- orthorhombic ZnIn14Ga intermetallic in Cmmm, #65: DFT-r2SCAN E_f 0.04 eV per atom
- cubic BaSrBi intermetallic in F-43m, #216: r2SCAN+rVV10 mean Bader charge on barium atoms 1.08 e, mean Bader charge on strontium atoms 1.26 e, mean Bader charge on bismuth atoms -2.34 e
- hexagonal La2CuAl3 intermetallic in P6_3/mmc, #194: DFT-r2SCAN compression modulus 72 GPa
- orthorhombic Y3Zn4Ge4 (yttrium zinc germanide) in Immm, #71: DFT-r2SCAN ħω_p (intraband, unscreened) 3.70 eV, unscreened plasma energy (minimum over polarisation directions) 3.36 eV, first (lowest) plasmon energy 14.97 eV, solar-weighted absorptance of an optically thick sample 48 %, luminous transmittance of a 10 nm thick film 24 %, hyperbolic window width 0.00 eV
- tetragonal Hf2NiRuSb2 (hafnium nickel ruthenium antimonide) in I-42d, #122: GW (G0W0 from r2SCAN) renormalisation factor Z at the valence-band maximum 0.77, Z(CBM) 0.74
- CsNbS6 in Cc: r2SCAN+rVV10 effective hole mass along a direction tilted 16° from the c axis 3.8 m0, effective mass of holes at 16° to the bc-plane normal 9.1 m0, hole effective mass along the b axis 16 m0
- tetragonal Zr6MoPd intermetallic in I4/mmm, #139: DFT-r2SCAN 4d-projected electron count per Zr site in the occupied bands 3.1, DOS-weighted average of E − EF over occupied Zr 4d states -1.44 eV, 4d-projected electron count per Mo site in the occupied bands 5.5, DOS-weighted average of E − EF over occupied Mo 4d states -1.44 eV, 4d-projected electron count per Pd site in the occupied bands 9.1, DOS-weighted average of E − EF over occupied Pd 4d states -3.90 eV
- orthorhombic Hf3O3N2 in Cmc2_1, #36: DFT-r2SCAN SOC-corrected cohesive energy 7.42 eV per atom
- rhombohedral Ca4MgGa2 intermetallic in R-3m, #166: DFT-r2SCAN E_f -0.32 eV per atom
- tetragonal Ca2MgZn4Ge3 (calcium magnesium zinc germanide) in P-4m2, #115: DFT-r2SCAN stiffness coefficient c11 123 GPa, stiffness coefficient c12 33.9 GPa, stiffness coefficient c13 31.8 GPa, stiffness coefficient c33 140 GPa, stiffness coefficient c44 44.5 GPa, stiffness coefficient c66 35.1 GPa
- monoclinic Y10Si3Se7 in C2/m, #12: DFT-r2SCAN V/N 24.4 A^3/atom
- rhombohedral Sr3GeN3 in R-3, #148: DFT-HSE06 computed Eg (direct) 1.17 eV, computed energy gap including spin-orbit interaction 0.79 eV